| Formula | Case | Method | Remark | Result |
|---|---|---|---|---|
| alpha-quartz SiO2 | complex of a Zr substitutional on Si and a Ga substitutional on Si (ZrSi–GaSi), spin state with total moment 1 μB for defect charge 0 and 0 μB for defect charge -1 | HISS | the pair isn't bound at some charges; this method missed its lab check | (0/-1) charge transition level above the VBM 2.32 eV; (0/-1) charge transition level below the CBM 6.65 eV |
| monoclinic HfO2 | complex of a vacant O site and a Ca substitutional on Hf (VO–CaHf), charge -1, spin 1/2, on the O site with 3 Hf at a mean 2.08 Å, about C1 symmetry, nucleus: Hf with 6 O at 2.03 to 2.22 Å, with the most spin | DD-PBE0 on HSE06 geometries | - | ∫(ρ↑ − ρ↓) dV over the atom's Voronoi cell 0.320 electrons |